Crystal; System; Theory; Remark; Result
MgZnO2 (Pmc21) with Hf on 12.5% of the Mg sites (2.6×10²¹ cm⁻³); ordered alloy, periodic array of neutral dopants, at the undoped r2SCAN lattice, site symmetry m, no spin-orbit coupling; LAK on r²SCAN geometries; "not checked against measurements; the host is distorted throughout the cell"; "doping shift ΔE_v of the lowest-energy component of the split VB edge -0.428 eV; weight of the lowest split VBM level in the spectral function 31 %; doping-induced shift of the second-lowest VBM-derived level -0.029 eV; SW of the 2nd-lowest VBM sublevel 43 %"
Zn2SnO4 (P4122) with Sb on 6.25% of the Zn sites (1.5×10²¹ cm⁻³); periodic array of neutral dopants, site beside 4 O, at the undoped r2SCAN lattice, site symmetry 2, no spin-orbit coupling; LAK on r²SCAN geometries; not checked against measurements; "doping shift ΔE_v of the lowest-energy component of the split VB edge -0.162 eV; weight of the lowest split VBM level in the spectral function 24 %; doping-induced shift of the second-lowest VBM-derived level -0.065 eV; SW of the 2nd-lowest VBM sublevel 10 %; doping-induced energy shift of the 3rd-lowest sublevel of the split valence band edge 0.001 eV; percentage spectral weight of the third-lowest split VBM level 58 %"
Si3Ge (P-4m2) with Cd on 6.25% of the Ge sites (7.5×10²⁰ cm⁻³); ordered alloy, periodic array of neutral dopants, at the undoped r2SCAN lattice, no spin-orbit coupling; r²SCAN; "not checked against measurements; its carriers are neither clearly free nor bound; the valence band edge is ill-defined"; "doping shift ΔE_v of the lowest-energy component of the split VB edge -0.595 eV; weight of the lowest split VBM level in the spectral function 25 %; doping-induced shift of the second-lowest VBM-derived level 0.331 eV; SW of the 2nd-lowest VBM sublevel 73 %"
tin-doped diamond (Fd-3m, 1.56% of C sites substituted, 2.8×10²¹ cm⁻³); periodic array of neutral dopants, at the undoped r2SCAN lattice, no spin-orbit coupling; HSE06 on r²SCAN geometries; not checked against measurements; "doping shift ΔE_v of the lowest-energy component of the split VB edge -1.092 eV; weight of the lowest split VBM level in the spectral function 30 %; doping-induced shift of the second-lowest VBM-derived level 0.536 eV; SW of the 2nd-lowest VBM sublevel 65 %"
crystalline BP (F-43m) containing 3.12 Mg_B impurities per hundred B sites (1.3×10²¹ cm⁻³); periodic array of neutral dopants, at the undoped r2SCAN lattice, no spin-orbit coupling; TASK on r²SCAN geometries; not checked against measurements; "doping shift ΔE_v of the lowest-energy component of the split VB edge -0.935 eV; weight of the lowest split VBM level in the spectral function 22 %; doping-induced shift of the second-lowest VBM-derived level 0.332 eV; SW of the 2nd-lowest VBM sublevel 74 %"
P63mc GaN containing 2.7×10²¹ cm⁻³ of Pb_Ga substitutional defects (6.25% of Ga sites); periodic array of neutral dopants, at the undoped r2SCAN lattice, no spin-orbit coupling; HSE06 on r²SCAN geometries; "not checked against measurements; its carriers are neither clearly free nor bound"; "minority-spin VB edge shift (doped − undoped), lowest split level -0.397 eV; spectral weight of the lowest VBM-derived level (minority spin) 10 %; shift of the second-lowest minority-spin VBM-derived level upon doping 0.083 eV; minority-spin spectral weight of the second-lowest VBM sublevel 83 %"
4H-SiC (P63mc) with Pb on 6.25% of the Si sites (3.0×10²¹ cm⁻³); periodic array of neutral dopants, site beside 4 C (hexagonal), at the undoped r2SCAN lattice, site symmetry 3m, no spin-orbit coupling; HSE06 on r²SCAN geometries; "not checked against measurements; another form is close in energy, and other methods may prefer it; the valence band edge is ill-defined"; "doping shift ΔE_v of the lowest-energy component of the split VB edge -0.374 eV; weight of the lowest split VBM level in the spectral function 42 %; doping-induced shift of the second-lowest VBM-derived level 0.330 eV; SW of the 2nd-lowest VBM sublevel 49 %"